Calculated properties

* ZnPdAu₆ in I4/mmm: PET-MAD-S 1.6 (machine-learned potential) (remark: without LO-TO splitting) maximum zone-center phonon frequency (no LO-TO splitting) 174 1/cm
* B₂NP in Pmn2₁, P = 9 GPa: DFT (PBEsol) (remark: without LO-TO splitting) maximum zone-center phonon frequency (no LO-TO splitting) 1037 1/cm
* MgSbTe₂Br in C2/m: HSE06 hybrid DFT (remark: without LO-TO splitting) maximum zone-center phonon frequency (no LO-TO splitting) 240 1/cm
* ordered ZrTe₀.₇₅Se₀.₂₅ in C2: SG4 (remark: without LO-TO splitting) maximum zone-center phonon frequency (no LO-TO splitting) 244 1/cm
* ZnPt₅ in C2/m: PET-MAD-S 1.6 (machine-learned potential) (remark: without LO-TO splitting) maximum zone-center phonon frequency (no LO-TO splitting) 188 1/cm
* SnB₂O₃F₂ in P31m: r2SCAN+rVV10 (remark: without LO-TO splitting) maximum zone-center phonon frequency (no LO-TO splitting) 1021 1/cm
* 3R-GaSe: HSE06+D3 (remark: without LO-TO splitting) maximum zone-center phonon frequency (no LO-TO splitting) 312 1/cm; vs measured: highest zone-centre phonon = 307.4 cm⁻¹ (γ, single crystal, 298 K, A1 mode, Raman scattering)
* Ti₆PdCu in Pm-3: r2SCAN meta-GGA (remark: without LO-TO splitting) maximum zone-center phonon frequency (no LO-TO splitting) 297 1/cm
* PbZnSeTe in P3m1: r2SCAN meta-GGA (remark: without LO-TO splitting) maximum zone-center phonon frequency (no LO-TO splitting) 194 1/cm
* Co₂CdGe₂ in P-3m1: HISS (remark: without LO-TO splitting) maximum zone-center phonon frequency (no LO-TO splitting) 306 1/cm
* Mg₄SnSe₂Te₃ in R3m: PET-OMat-S (machine-learned potential) (remark: without LO-TO splitting) maximum zone-center phonon frequency (no LO-TO splitting) 277 1/cm
* BeZnPbTe₃ in Cc: r2SCAN meta-GGA (remark: without LO-TO splitting) maximum zone-center phonon frequency (no LO-TO splitting) 438 1/cm
* PtIr2Cu3 in P-6m2: HSE06 hybrid DFT (remark: without LO-TO splitting) maximum zone-center phonon frequency (no LO-TO splitting) 228 1/cm
* MgPt2Si2 in C2/m: DFT (PBEsol) (remark: without LO-TO splitting) maximum zone-center phonon frequency (no LO-TO splitting) 431 1/cm
* Cd2YBiO6 in R3: r2SCAN meta-GGA (remark: without LO-TO splitting) maximum zone-center phonon frequency (no LO-TO splitting) 634 1/cm
* CdHgZn2Te4 in I-4: PET-OMAD-S (machine-learned potential) (remark: without LO-TO splitting) maximum zone-center phonon frequency (no LO-TO splitting) 183 1/cm
* SrVF6 in R-3m, +2% biaxial strain in the (11-20) plane, other dimensions held: HSE06 hybrid DFT (remark: doubtful: the cells may differ in a second way, such as a distortion that only some of them made, so their differences needn't come from the stated change; without LO-TO splitting) maximum zone-center phonon frequency (no LO-TO splitting) 630 1/cm
* YMn₂Si₂ in I4/mmm: HSE06 hybrid DFT (remark: doubtful; without LO-TO splitting) maximum zone-center phonon frequency (no LO-TO splitting) 435 1/cm
* KNa₂Sb in Fm-3m: DFT (PBEsol) (remark: without LO-TO splitting) maximum zone-center phonon frequency (no LO-TO splitting) 146 1/cm
* Pb₂CdSnSe₄ in R3m, uniaxial [0001] strain of +0.8%: HSE06 hybrid DFT (remark: without LO-TO splitting) maximum zone-center phonon frequency (no LO-TO splitting) 161 1/cm
* ordered ZnS₀.₂₅Se₀.₇₅ in Cm, -1.5% (001) biaxial strain: DFT (PBEsol) (remark: without LO-TO splitting) maximum zone-center phonon frequency (no LO-TO splitting) 311 1/cm
* CuNbO₃ in C2/m, -1.5% (100) biaxial strain: DFT (PBEsol) (remark: without LO-TO splitting) maximum zone-center phonon frequency (no LO-TO splitting) 870 1/cm
* HfTi3Si2C6 in P3m1, -1.5% biaxial strain in the (0001) plane: DFT (PBEsol) (remark: without LO-TO splitting) maximum zone-center phonon frequency (no LO-TO splitting) 797 1/cm
* La2Ag3Ga in Cm: PET-OMat-S (machine-learned potential) (remark: without LO-TO splitting) maximum zone-center phonon frequency (no LO-TO splitting) 163 1/cm